Computed values

| Formula | Symmetry | System | Functional | Remark | Result |
|---|---|---|---|---|---|
| C₂CuN₂Se₂ | C2/m | - | rVV10 | - | density of states within about 0.2 eV of the Fermi energy 0.391 states/eV per atom; largest on-site spin moment 0.000 μB |
| V₅W₂Cr | I4/mmm | at a pressure of 12 GPa | rMS-RPBEl | - | density of states within about 0.2 eV of the Fermi energy 1.054 states/eV per atom |
| C15 ScNi₂ | - | - | AM05 | - | density of states within about 0.2 eV of the Fermi energy 0.720 states/eV per atom |
| Hf3AlP | Cmcm | - | r2SCAN | - | density of states within about 0.2 eV of the Fermi energy 0.624 states/eV per atom; Voigt–Reuss–Hill shear modulus 59.03 GPa; Hill-averaged Young's modulus 153.3 GPa; Poisson's ratio νH in the Hill approximation 0.298; aggregate compressional wave velocity VP 4.534 km s⁻¹; S-wave velocity of the polycrystalline material 2.430 km s⁻¹ |
| Zn₂InSb₂ | I4/mmm | biaxially strained by -1.2% in the (110) plane | PBEsol | - | density of states within about 0.2 eV of the Fermi energy 0.352 states/eV per atom; E(ε) − E(0) 0.969 meV atom⁻¹; ⟨σ∥⟩ (tension positive) -0.621 GPa |
| VNi₇ | P6̄m2 | using the HfNi₇ cell parameters | rVV10 | doubtful: the average over energy may be far from the value at the Fermi level itself, and can even change the other way | density of states within about 0.2 eV of the Fermi energy 1.692 states/eV per atom |
| TaMoNiAl | F4̄3m | under uniaxial strain of +0.75% in the [001] direction | LDA | - | density of states within about 0.2 eV of the Fermi energy 0.526 states/eV per atom; average Fermi velocity 2.326 10⁵ m/s |
| In₆CN₂ | C2/m | - | optB88-vdW | - | density of states within about 0.2 eV of the Fermi energy 0.238 states/eV per atom |
| TaMo₃Ni₂Co₂ | Fmm2 | using the TaMo₃Rh₂Co₂ cell parameters | r2SCAN | - | density of states within about 0.2 eV of the Fermi energy 0.809 states/eV per atom |
| BaAgZn₆ | P4/mmm | - | LDA | - | density of states within about 0.2 eV of the Fermi energy 0.472 states/eV per atom |
| In₃As₂Sb | Immm | biaxially strained by +2% in the (001) plane | TASK | - | density of states within about 0.2 eV of the Fermi energy 0.515 states/eV per atom |
| Zr4IrZn3 | Pmmm | - | PBEsol | - | density of states within about 0.2 eV of the Fermi energy 0.628 states/eV per atom |